{"compound": "aluminum nitride", "space_group": "P6_3mc, hexagonal", "system": "ordered Y-for-Al substitution (1 per 6 Al sites), wurtzite phase, neutral Al5YN6 cell with P31m symmetry, under uniaxial tensile stress in the [0001] direction", "method": "RPBE", "true tensile stress at 13.6% strain [GPa]": 27.2, "true tensile stress at 15% strain [GPa]": 26.4}
{"compound": "gaseous SiCl3(OtBu)", "system": "name: (tert-butoxy)trichlorosilane", "method": "ωB97X-D3(BJ)", "largest ∠Cl–Si–O [°]": 113}
{"compound": "amorphous InGaZnO4 of low density (4.75 g/cm³)", "system": "Ga atom (bonded to 4 O; 3.62 Å from the defect) at an O vacancy (charge +2; the missing O was bonded to 3 In and 1 Ga; nearest metals In at 2.0 Å, Ga at 2.2 Å, In at 2.4 Å, In at 2.8 Å and Zn at 3.5 Å)", "method": "LAK on r2SCAN geometries", "remark": "such values missed their lab check; a learned potential made the glass; the sign means little, as η is near 1", "nuclear quadrupole coupling constant C_Q of ⁷¹Ga [MHz]": -25.0}
{"compound": "indium(III) phosphide", "space_group": "F-43m, cubic", "system": "(111) CTB, rotational twin, 3% compressive strain normal to the plane, including the work against the corresponding constant stress, periodic images 36 Å apart", "method": "HSE06 on r2SCAN geometries", "remark": "not checked against measurements", "calculated bandgap of the fault-free crystal [eV]": 1.378}
{"compound": "non-crystalline SiO2 with 4.1 surface OH groups per square nanometer", "system": "reaction O-H* + Ru(dmbd)(CO)3 → O-Ru(CO)3(dmbd·H)* (Ru(dmbd)(CO)3 = tricarbonyl(2,3-dimethylbutadiene)ruthenium) at a full inhibitor layer of trimethoxy(propyl)silane (bound by Si(nPr)(OMe)3 + H* → SiC5H13O2* + CH4O; 2.8 per nm²), 1.45 nm² periodic slab model", "method": "ωB97M-V//r2SCAN+rVV10", "remark": "not checked against measurements; from a constrained structure, not a true saddle; one patch of a glass that a learned potential made; the slab has a lower form", "apparent barrier (transition state vs. separated reactants) [eV]": 4.61, "E_a from the adsorbed state [eV]": 5.27}
{"compound": "β-silicon carbide", "system": "Au-for-Si substitution (Au_{Si}), chemical potentials referenced to the elemental phases", "method": "r2SCAN with HSE06 band edges", "remark": "not checked against measurements", "formation energy (E_F = E_g/2) [eV]": 6.46, "stable charge state q at midgap E_F [e]": 0.00}
{"compound": "BN", "space_group": "F-43m", "system": "slip by 1/6[11-2] on (111), in the glide set, with 2×10²⁰ free electrons per cm³", "method": "HSE06 on r2SCAN geometries", "remark": "not checked against measurements", "γ_us (normal relaxation only) [mJ/m²]": 3662, "generalized stacking fault energy (GSFE) at the end of the slip path, relaxed only normal to the fault plane [mJ/m²]": 219}
{"compound": "gaseous TaS", "system": "name: tantalum monosulfide", "method": "ωB97X-D3(BJ)", "remark": "a ground state's spin is unsure", "zero-point vibrational energy (ZPVE) [eV]": 0.037, "harmonic frequency ω_e [1/cm]": 593}
{"compound": "a 6-atom Ir cluster on Ir(111)", "system": "lowest heaped or upright form", "method": "r2SCAN+rVV10", "remark": "the program warned about an electronic state", "minimum Ir-Ir interatomic distance in the cluster [Å]": 2.48, "min. distance to a surface iridium atom [Å]": 2.50, "net Bader charge of the cluster [e]": -0.02, "cluster-projected net spin moment, Hirshfeld scheme [μB]": 3.7, "metal–support adhesion energy of the whole cluster, with the free cluster held in its adsorbed shape (positive if bound) [eV]": 16.27}
{"compound": "unsupported c-ZrO2(111) film (P-43m, 5 cation layers)", "system": "at -6% biaxial strain, bare, held to its symmetry", "method": "r2SCAN+rVV10", "remark": "not checked against measurements; keeps its phase only while its symmetry is held", "mean M–(μ_3-O) bond distance on the face with positive bound charge [Å]": 2.13, "avg. Bader charge of O (CN = 3, +P surface) [e]": -1.33, "mean M–(μ_4-O) bond distance on the face with positive bound charge [Å]": 2.17, "avg. Bader charge of O (CN = 4, +P surface) [e]": -1.35}
{"compound": "polar orthorhombic HfO2 (S.G. 29, Pca21), 3.12% O site vacancies, uncompensated", "system": "film orientation: (001), biaxial strain: -2%, cell: Hf32O62", "method": "r2SCAN", "remark": "not checked against measurements", "unit-cell parameter a [Å]": 5.140, "unit-cell parameter b [Å]": 4.927, "c lattice parameter [Å]": 5.109}
{"compound": "an O vacancy near the interface of amorphous HfO2 on amorphous In3GaZn2O8", "system": "2.8 Å into the amorphous In3GaZn2O8 from interface 2, total charge +2, reaction: H in the O vacancy + H on a nearby anion → the vacancy + H2", "method": "HSE06 + transition-state theory with a kT/h prefactor", "remark": "one path at one site in one model; the reactants have a lower arrangement; not checked against measurements", "log10(k_f/s⁻¹) with zero-point energy correction at 125 °C": 5.7, "log10(k_f/s⁻¹) with zero-point energy correction at 400 °C": 8.9}